First-principles data

Within PET-OMAD-S (machine-learned potential), CdSnN2 [R3m] is found to have a stiffness matrix element C44 of 33.00 GPa, a ν_VRH of 0.350, a speed of sound (longitudinal, polycrystalline) of 4.941 km s⁻¹, a polycrystalline shear wave velocity of 2.372 km s⁻¹ and a Debye temperature from elastic wave velocities of 317.1 K. MnCuAg₂ [P4/mmm, No. 123] was studied in MACE-MPA-0 (machine-learned potential) (remark: not the ground state), where its stiffness matrix element C44 equals 63.91 GPa, its ν_VRH equals 0.360, its speed of sound (longitudinal, polycrystalline) equals 3.968 km s⁻¹, its polycrystalline shear wave velocity equals 1.855 km s⁻¹ and its Debye temperature from elastic wave velocities equals 247.0 K. Within rev-vdW-DF2, CdI2-type cobalt(II) bromide is found to have a stiffness matrix element C44 of 6.80 GPa, a largest single-site spin moment (m_max) of 2.409 μB and a ν_VRH of 0.302. As measured, CoBr2 (P-3m1) has an ordered moment of 2.8 μB (hexagonal, for Co, neutron diffraction). Within SevenNet-l3i5 (machine-learned potential), Nb₅Al₂C₃ [R3̄m, No. 166] is found to have a stiffness matrix element C44 of 80.88 GPa. Within AM05, CsCl-type HfRu is found to have a stiffness matrix element C44 of 87.51 GPa, a ν_VRH of 0.288, a speed of sound (longitudinal, polycrystalline) of 5.040 km s⁻¹, a polycrystalline shear wave velocity of 2.751 km s⁻¹ and a Debye temperature from elastic wave velocities of 359.8 K. Zr₄HfC₂N₃ [I4/mmm, No. 139] was studied in SevenNet-0 (machine-learned potential), where its stiffness matrix element C44 equals 98.69 GPa, its ν_VRH equals 0.286, its speed of sound (longitudinal, polycrystalline) equals 7.060 km s⁻¹, its polycrystalline shear wave velocity equals 3.864 km s⁻¹ and its Debye temperature from elastic wave velocities equals 552.5 K. Within PET-MAD-S 1.6 (machine-learned potential), 2H-gallium phosphide (lattice parameters set to AlP values) is found to have a stiffness matrix element C44 of 41.30 GPa. Within MACE-MPA-0 (machine-learned potential), Pb₂HgB₂O₆ [R3̄m, No. 166] is found to have a stiffness matrix element C44 of 6.17 GPa, a ν_VRH of 0.450, a speed of sound (longitudinal, polycrystalline) of 3.576 km s⁻¹, a polycrystalline shear wave velocity of 1.083 km s⁻¹ and a Debye temperature from elastic wave velocities of 152.2 K.